Simulation summary

Calculations on CdZnHg2Se3Te [Cm, No. 8] with DFT-HSE06 yield a mean electron effective mass of 0.06 electron masses.
Calculations on a neutral Nb-on-Mo antisite (Nb_Mo) (next to 6 As) in NbMo3As6 [Cm, No. 8] (relative to the pure elements, supercell of 30 atoms) with DFT-HSE06 (remark: doubtful: it includes the strain energy of another functional's geometry) yield a formation energy of -0.47 eV.